Computed values

formula & symmetry & method & remark & result \\
\hline
ScMgRh5P2 & P4/mmm, no. 123 & DFT-r2SCAN & metallic, and in good metals electrons carry most of the heat & Pugh's ductility index (B/G) 2.15; speed of sound (longitudinal) 6.00 km/s; shear wave velocity 3.22 km/s; Debye velocity 3.59 km/s; Debye characteristic temperature 437 K; minimum lattice contribution to the thermal conductivity 1.2 W/mK \\
CH4O7P2Pu & P-1 & r2SCAN+rVV10 & - & 24 component of the elastic stiffness tensor in Voigt notation 2.6 GPa; 25 component of the elastic stiffness tensor in Voigt notation -1.2 GPa; 26 component of the elastic stiffness tensor in Voigt notation -7.1 GPa; 34 component of the elastic stiffness tensor in Voigt notation -7.1 GPa; 35 component of the elastic stiffness tensor in Voigt notation -13.0 GPa; 36 component of the elastic stiffness tensor in Voigt notation -6.8 GPa \\